Calculated properties

compound & symmetry & case & theory & remark & result \\
\hline
gaseous Y(EtCp)⁺ & - & doublet, rearranged, cation of: (ethylcyclopentadienyl)yttrium & ωB97X-D3(BJ) & - & Y Hirshfeld charge 0.77 e; Hirshfeld ρs(Y) 0.84 \\
interstitial oxygen at an asymmetric 86° grain boundary in hexagonal close-packed ruthenium, boundary planes (8 -9 1 5)/(4 -3 -1 -15) & - & 143 sites prescreened with a machine-learned potential, this one at rank 136 from the most stable, 0.97 solute atoms per square nanometre & r2SCAN meta-GGA & - & shortest O-Ru contact 1.89 angstrom; Bader charge of the O solute -0.99 e; Voronoi volume of the O solute 10.1 Å3 \\
zinc-blende SiGe & - & V_Ge-F_i pair, alloy with ordered site occupancies, energetically preferred defect structure taken separately for each charge & HSE06 hybrid DFT & the spin is unsure; not checked against measurements & ε(-1/-2) − E_VBM at ΔV/V = -1.5% (hydrostatic) 1.032 eV; ε(-1/-2) − E_VBM at ΔV/V = +1.5% (hydrostatic) 1.039 eV; CTL (-1/-2) from the valence band edge at -1% strain, [110] uniaxial loading, most favourable orientation 0.923 eV; CTL (-1/-2) from the valence band edge at +1% strain, [110] uniaxial loading, most favourable orientation 0.995 eV \\
tetragonal (P42/nmc) HfO2:Gd with Gd at a cation-site fraction of 6.25% and compensating V_O at an O-site fraction of 1.56% & - & εxx = εyy = -1% referred to the polar phase's (001) plane, this phase's own lowest-energy orientation, one SQS realization, Hf30Gd2O63 & r2SCAN meta-GGA & the same calculation in r2SCAN+rVV10 missed its lab check; the tetragonal cell is distorted, and is tetragonal only on average; functionals disagree widely & average clamped static dielectric constant 26.3; static permittivity normal to the film at fixed strain, with its fourfold axis in the film's plane 28.1; lowest principal low-frequency permittivity at constant strain, electronic plus ionic 20.0; intermediate principal value of the clamped static dielectric tensor 26.0; largest eigenvalue of the static dielectric tensor at fixed strain 32.9 \\
TaSi2 & P6222 & Si on Ta's site paired with one Ta vacancy & r2SCAN meta-GGA & not checked against measurements; a lower path may exist & migration volume ΔVm along [001] 11.8 Å3; attempt frequency ν* along the c axis (Vineyard) 14 THz; modulus of the saddle-point imaginary phonon frequency for c-axis migration 1.8 THz \\
alpha-Al2O3 & R-3c & point defect Ga_Al, charge -1, spin 1/2, about C3 symmetry, nucleus: Al with 6 O at 1.81 to 1.99 Å, 3.67 Å from the atom with the most spin, mean of 3 alike & HSE06 hybrid DFT & this charge is never the stable one & ²⁷Al nuclear quadrupole coupling constant (NQCC) -3.96 MHz; nuclear quadrupole coupling asymmetry η 0.69; site spin magnetisation (Voronoi-cell integration) 0.002 electrons; PAW-sphere s spin population of the atom 0.001 electrons; atomic p spin population ρp (PAW sphere) 0.001 electrons \\
bare (111) face of copper & - & bis(ethylcyclopentadienyl)ruthenium adsorbed on a full inhibitor layer of 1,3-dimethylimidazol-2-ylidene (bound by IMe → C5H7N2* + ½ H2; 3.4 per nm²), 1.48 nm² periodic slab model & r2SCAN+rVV10 & not checked against measurements & non-dissociative adsorption energy (negative if bound) -0.73 eV \\
hydrolytic Si–Cl scission in SiCl2(OH)-Cl by H3O⁺ under acidic aqueous conditions & - & 3 additional explicit water molecules, 1 M etchant, associative mechanism & LC-ωPBE-D3(BJ)/SMD//B3LYP-D4 & this method missed its lab check; the change with temperature is unreliable; probably too high, as the hydronium must stay beside the bond & log10(k_Eyring/s⁻¹) per bond at 80 °C with 1 mol/L etchant 0.1; log10(k_Eyring/s⁻¹) per bond at 160 °C with 1 mol/L etchant 0.4 \\
gaseous SiH(OtBu) & - & name: (tert-butoxo)hydridosilicon & ωB97M-V//ωB97X-D3(BJ) & not checked against measurements & electron affinity E(optimized neutral) − E(optimized anion) 0.25 eV \\
reaction Si2H6* + Cl* → SiH3SiH2* + HCl* on Si-terminated ZrSi2(021) (axes c < a < b) & - & - & rev-vdW-DF2 & not checked against measurements; a pose with a barely broken bond is lower & reaction energy for separately adsorbed reactants and products 0.60 eV \\
Si2N2O & Cmc21 & B on Si's site next to a vacancy of N, charge -1, spin 1/2, about C1 symmetry, nucleus: Si with 1 O at 1.62 Å and 3 N at 1.73 to 1.74 Å, 2.91 Å from the atom with the most spin & DD-PBE0 on HSE06 geometries & this charge is never the stable one; the isotropic part lacks core polarization & ²⁹Si a_iso -34.0 MHz; ²⁹Si dipolar hyperfine coupling T (A∥ = a_iso + 2T) -1.85 MHz \\
RuSi & Pm-3m & cleavage fracture on (110) planes, interlayer spacing 2.06 Å at the cut, mixed Ru/Si termination on both faces & PBEsol on rescaled r2SCAN geometries & not checked against measurements & relaxed work of separation W_sep in the 1×1 surface cell (both surfaces combined) 3.81 J/m^2; sum of the unrelaxed surface energies of the two cleavage faces (γ1 + γ2) 4.13 J/m^2; maximum traction under rigid separation (estimated at the r2SCAN peak-traction opening) 32.3 GPa \\
amorphous SiO2 surface bearing 4.1 OH groups per nm² & - & reaction O-H* + Ru(cymene)(chd) → O-Ru(chd)(cymene·H)* (Ru(cymene)(chd) = (1,3-cyclohexadiene)(p-cymene)ruthenium) at a full inhibitor layer of (dimethylamino)trimethylsilane (bound by SiMe3(NMe2) + H* → SiC3H9* + C2H7N; 2.8 per nm²), less one molecule per cell,, 1.45 nm² supercell, gas pressure 10 Pa & transition-state theory on r2SCAN+rVV10 & not checked against measurements; one patch of a glass that a learned potential made; the slab has a lower form; with estimated vibrations & lg(A/s⁻¹) for the forward reaction of the adsorbed reactant, T = 250 °C 12.2; log k (base 10, k in s⁻¹) for the surface reaction from the adsorbed state at 250 °C -9.2 \\
isolated Be⁰–I⁰ atom pair & - & lowest state found, head-on (180° c.m. scattering), c.m. energies & scalar-relativistic PBE0 & not checked against measurements & distance of closest approach r0 at E = 1000 eV 0.3782 angstrom; distance of closest approach r0 at E = 3000 eV 0.2351 angstrom \\
cyclo[CCH2CH2CCHCH2CH2CH]* → cyclo[CCCH2CH2CCHCH2CH2]* + H* on Ir(211) & - & - & optB88-vdW//rev-vdW-DF2 & not checked against measurements & reaction energy for separately adsorbed reactants and products -0.81 eV \\
amorphous ternary oxide containing indium and zinc in a mole ratio of 1 to 1 & - & Zn atom (bonded to 5 O; 2.94 Å from the defect) at interstitial H (charge +1; as a hydroxyl; nearest metals Zn at 2.2 Å, Zn at 2.3 Å, In at 2.4 Å, Zn at 2.8 Å and In at 2.9 Å) & HSE06 on r2SCAN geometries & such values missed their lab check; a learned potential made the glass & ⁶⁷Zn quadrupole coupling constant (C_Q) -13.5 MHz \\
Hf(MeCp)2Me(OMe) adsorbed on 4H-SiC(0001), with one OH on each top Si atom & - & not dissociated, surface concentration 0.56E14 cm-2 & HSE06-D3//r2SCAN+rVV10 & not checked against measurements; an idealized termination & adsorption energy (negative if bound) -0.78 eV \\
gaseous ZrMe2⁻ & - & doublet, anion of: dimethylzirconium & ωB97X-D3(BJ) & - & Zr Hirshfeld charge -0.20 e; charge per CH3 ligand (Hirshfeld) -0.40 e; Hirshfeld ρs(Zr) 0.98; unpaired spin population on each methyl ligand from Hirshfeld analysis 0.01 \\
gaseous HfCp(NMe2) & - & name: (cyclopentadienyl)(dimethylamido)hafnium & ωB97X-D3(BJ) & - & Hf Hirshfeld charge 0.33 e; Cp ligand charge (Hirshfeld) -0.12 e; Hirshfeld charge of the dimethylamido group -0.21 e \\
hydrogen interstitial in a-Ga2O3 & - & charge: -1, H–Ga bonds: 1.58 Å and 2.06 Å, nearest O to H: 2.49 Å & r2SCAN meta-GGA & a learned potential made the glass; this method's wavenumbers just missed their lab check & ω_max of H (harmonic) 1857 cm^-1; Bader charge of the hydrogen atom -0.43 e \\
non-crystalline In–Ga–Zn oxide with [In]:[Ga]:[Zn] = 1:1:2 & - & Ga atom (neighbours O at 1.83, 1.88 and 1.89 Å; H at 1.55 Å; nearest metal In at 2.89 Å; 1.55 Å from the defect) at an O vacancy holding one H (charge -1; as H on metal; the missing O was bonded to 2 Ga and 1 Zn; nearest metals Ga at 1.6 Å, Zn at 2.0 Å, In at 3.0 Å, Zn at 3.2 Å and Zn at 3.4 Å) & LAK on r2SCAN geometries & such values missed their lab check; a learned potential made the glass; it may ionize in a larger cell; metals trap two of the electrons, and in HSE06 such forms are almost never as stable as charge +1; includes a lasting rearrangement of the glass & NQCC C_Q for Ga-71 -23.0 MHz; asymmetry parameter of the nuclear quadrupole interaction 0.62 \\
low-density non-crystalline InGaZnO4 (mass density 5.24 g/cm³) & - & O atom (bonded to 2 In and 1 Zn at 1.88 to 2.08 Å), pristine, quenched model 8 & r2SCAN with semicore states & such values missed their lab check; a learned potential made the glass & C_Q(¹⁷O) 5.47 MHz \\
beta-Si3N4 & - & point defect Ag_i, M_tot = 0 μ_B at q = +1, M_tot = 1 μ_B at q = 0 & HSE06 + one-dimensional multiphonon theory & from an extrapolated curve; other routes probably dominate; such values missed their lab check badly, and real capture can be far faster & σn(T = 300 K) for direct multiphonon capture of an electron at a defect of charge +1 4e-15 cm²; σn(T = 150 K) for direct multiphonon capture of an electron at a defect of charge +1 7.3e-15 cm²; σn(T = 450 K) for direct multiphonon capture of an electron at a defect of charge +1 3.1e-15 cm²; direct multiphonon rate coefficient for electron capture at T = 300 K into the defect with initial charge q = +1 5.6e-08 cm³/s; activation energy of the electron capture cross-section near 300 K, charge state +1 -0.02 eV \\
zinc-blende GaAs & - & point defect Al_i, best-case growth conditions for incorporation, μ_Al = -0.34 eV with the elemental standard state as zero & r2SCAN with HSE06 band edges & a lower state may be missing; the guest may have taken a host atom's site; not checked against measurements & formation energy E_f of the defect with charge +1 for a Fermi level at the top of the valence band 1.95 eV; energy of defect formation with the Fermi level at the gap centre 2.63 eV \\
LuNi2Ge2 & I4/mmm & orientation-averaged, single crystal, diffuse surface scattering (p = 0) & PBEsol + a Boltzmann size-effect model & not checked against measurements; its bulk resistivity comes from a calculation that missed its lab check & resistivity of a 5 nm wide square wire at 295 K 48.3 μΩ-cm; resistivity of a 10 nm wide square wire at 295 K 36.7 μΩ-cm; resistivity of a 20 nm wide square wire at 295 K 30.8 μΩ-cm; resistivity of a 50 nm wide square wire at 295 K 27.4 μΩ-cm \\
the reaction CNC(CH3)(O)NC* → CNC(CH3)NC* + O* on Rh(111) & - & - & optB88-vdW//rev-vdW-DF2 & the same calculation in rev-vdW-DF2 missed its lab check & reaction barrier measured from the adsorbed reactant 0.20 eV \\
isolated He⁰–Ti⁰ atom pair & - & lowest-energy electronic state found & scalar-relativistic r2SCAN & - & HOMO energy at 2 Å -2.86 eV; HOMO energy at 2.2 Å -2.83 eV; HOMO energy at 2.4 Å -2.81 eV \\
a free-standing (110) film of 4 cation layers cut from rutile (P42/mnm) TiO2 & - & 2×1 cell, with 2 × (O added as a peroxide) on each face per 38 Å² cell & r2SCAN+rVV10 & not checked against measurements; rough & singlet-to-triplet excitation energy 2.9 eV \\
gaseous SF2Cl⁺ & - & singlet, cation of: chlorodifluorosulfur & ωB97X-D3(BJ) & - & S–F distance (center to ligand) 1.524 angstrom; distance between S and Cl 1.918 angstrom; Cl–S–F interatomic angle 102 °; ∠F–S–F 99 ° \\
gaseous GeCl2(dmp) & - & name: dichloro(3-dimethylaminopropyl)germanium & ωB97M-V//ωB97X-D3(BJ) & not checked against measurements & AIE 5.33 eV \\
CHNH2(ads) → CHNH(ads) + H(ads) on hexagonal MoSi2(10-11) (Si termination) & - & - & rev-vdW-DF2 & not checked against measurements & reaction energy for separately adsorbed reactants and products -0.64 eV \\
isolated Ga⁰–As⁰ atom pair & - & lowest electronic state found, positive when As carries the partial positive charge & scalar-relativistic r2SCAN & - & μ at 2 Å separation -1.18 D; μ at 2.2 Å separation -1.59 D \\